Computed values

WC (P-6m2), freestanding 0.51-nm-thick (10-10)-oriented thin film, asymmetric slab of 4 atomic layers, C-terminated top surface, T = 300 K, transport along [0001] by RPBE on rescaled r2SCAN geometries (remark: not checked against measurements; functionals differ widely on its moments) => ballistic conductance per width (Fermi level shifted by -0.2 eV) 7.16 G₀/nm, ballistic conductance per width (Fermi level shifted by -0.1 eV) 7.70 G₀/nm, ballistic conductance per width (Fermi level shifted by +0.1 eV) 7.74 G₀/nm, ballistic conductance per width (Fermi level shifted by +0.2 eV) 7.13 G₀/nm
Cu (Fm-3m), freestanding 0.72-nm-thick (100)-oriented thin film, 4 atomic planes, ordered array of 7.8 H adatoms per nm² on the upper surface, at 300 K, current flow in the [001] direction by r2SCAN (remark: not checked against measurements) => ballistic conductance per width (Fermi level shifted by -0.2 eV) 6.53 G₀/nm, ballistic conductance per width (Fermi level shifted by -0.1 eV) 5.68 G₀/nm, ballistic conductance per width (Fermi level shifted by +0.1 eV) 6.20 G₀/nm, ballistic conductance per width (Fermi level shifted by +0.2 eV) 5.73 G₀/nm
ZrN (Fm-3m), freestanding 1.15-nm-thick (100)-oriented thin film, [011] transport, 5 ML slab, 300 K by PBEsol + non-self-consistent spin-orbit coupling on rescaled r2SCAN geometries (remark: not checked against measurements) => ballistic conductance per width (Fermi level shifted by -0.2 eV) 14.6 G₀/nm, ballistic conductance per width (Fermi level shifted by -0.1 eV) 14.9 G₀/nm, ballistic conductance per width (Fermi level shifted by +0.1 eV) 15.6 G₀/nm, ballistic conductance per width (Fermi level shifted by +0.2 eV) 15.5 G₀/nm
Al3Sc (Pm-3m), freestanding 1.02-nm-thick (100)-oriented thin film, thickness 5 atomic layers, two Al-terminated surfaces, plus an ordered top-side Cl adlayer, areal density 6 at./nm², T = 300 K, I ∥ [011] by RPBE on rescaled r2SCAN geometries (remark: not checked against measurements) => ballistic conductance per width (Fermi level shifted by -0.2 eV) 6.24 G₀/nm, ballistic conductance per width (Fermi level shifted by -0.1 eV) 5.69 G₀/nm, ballistic conductance per width (Fermi level shifted by +0.1 eV) 6.56 G₀/nm, ballistic conductance per width (Fermi level shifted by +0.2 eV) 6.65 G₀/nm